First-principles data

crystal, symmetry, system, functional, remark, substitution energy [eV]
calcium orthovanadate (Ca₃V₂O₈), C2/m, "Fe-on-Ca substitution (site 1 of 2), on 1 of 12 sublattice sites", DFT-r2SCAN, doubtful: the cell's symmetry or starting geometry may have kept it from a lower structure, 5.47
Zr₆FeSi₂ (zirconium iron silicide), P31m, "In-on-Si substitution, on 1 of 6 sublattice sites", DFT-r2SCAN, -, 1.26
scandium monotelluride (ScTe), P6₃/mmc, "Ta-on-Sc substitution, on 1 of 16 sublattice sites", PET-OMAD-S (machine-learned potential), -, 3.27
AgH₃NBr, P2₁/m, "Pb-on-Ag substitution, on 1 of 8 sublattice sites", optB88-vdW, doubtful: it includes the strain energy of another functional's geometry, 0.47
Sr₂Mn₂OSe₂F₂, I4/mmm, "S-on-Se substitution, on 1 of 8 sublattice sites", r²SCAN+rVV10, doubtful: it includes the strain energy of another functional's geometry, -0.32
Zn2SiO4, I-42d, "Br substituting for O, 1 in 16", DFT-r2SCAN, -, 5.50
Ag₂GeS₃, Cm, "Cd-on-Ag substitution, on 1 of 12 sublattice sites", DFT-PBEsol, -, -0.25
FeB-type titanium monosilicide, Pnma, "Sb-on-Ti substitution, on 1 of 16 sublattice sites", DFT-r2SCAN, -, 5.27